Formula & Case & Method & Remark & Result \\
\hline
inward diffusion of C at the Pd(100) surface & 1.6 C atoms/nm², from its most stable site up to 2.15 Å deep to that 2.15 to 4.3 Å deep & r2SCAN+rVV10 + harmonic transition-state theory on rescaled rev-vdW-DF2 geometries and vibrations & - & base-10 logarithm of the rate constant in s⁻¹ at 200 °C -1.1; base-10 logarithm of the rate constant in s⁻¹ at 300 °C 1.3; base-10 logarithm of the rate constant in s⁻¹ at 400 °C 3.0 \\
the gas-phase reaction SiH3CH3 → CH4 + SiH2 & - & transition-state theory on ωB97M(2)//PBE0-D3(BJ) with Lindemann falloff & the same calculation in ωB97M-V missed its lab check on main-group rates & log10(k/s⁻¹) at 300 °C and 100 Pa N$_{2}$ -14.2 \\
near-surface C out-diffusion in Rh(110) & absorbed C (up to 2.15 Å deep) to adsorbed, each in its lowest-energy site, 1.6 atoms/nm² & BEEF-vdW + harmonic transition-state theory on rescaled rev-vdW-DF2 geometries and vibrations & - & base-10 logarithm of the rate constant in s⁻¹ at 200 °C 10.2; base-10 logarithm of the rate constant in s⁻¹ at 300 °C 10.7; base-10 logarithm of the rate constant in s⁻¹ at 400 °C 11.1 \\
gas-phase reaction cyclo[CH2CH2CH2CH2CH2CH2CHCH] → cyclo[CH2CH2CH2CH2CHCHCHCH] + H2 & - & transition-state theory on r2SCAN-D4//PBE0-D3(BJ) with Lindemann falloff & the same calculation in ωB97M-V missed its lab check on main-group rates & log10(k/s⁻¹) at 300 °C and 100 Pa N$_{2}$ -9.0 \\